{"compound": "the reaction Ru(hfac)* + O* → Ru(CF3C(O)CC(CF3)O)* + OH* on Ru(0001)", "system": "hfac: hexafluoroacetylacetonate", "method": "RPBE//rev-vdW-DF2", "remark": "this method puts whole depositions too far uphill", "reaction energy relative to isolated adsorbed species, without coadsorbate interactions [eV]": 0.38}
{"compound": "clean Mo(110) surface", "system": "reaction Mo(CO)6 → Mo(CO)5* + CO* at a full inhibitor layer of 1,2,4-triazole (bound by triazole → C2H3N3*; 2.6 per nm²), 1.54 nm² cell", "method": "r2SCAN+rVV10", "remark": "not checked against measurements; other bonds change too; the inhibitors move aside, over an unknown barrier", "reaction energy to the adsorbed products, relative to the separated reactants [eV]": -2.25}